According to SCAN+rVV10, Pd5Sn in R32 has an enthalpy of formation of -0.34 eV per atom. According to DFT-LDA, Hf3SeS2 in Cmcm (remark: doubtful: it includes the strain energy of another functional's geometry) has an enthalpy of formation of -1.52 eV per atom. According to PET-OMat-S (machine-learned potential), Be2ZnCdSe4 in Pm has an enthalpy of formation of -0.69 eV per atom. According to DFT (PBEsol), HgZn3S3Se in R3m has an enthalpy of formation of -0.62 eV per atom.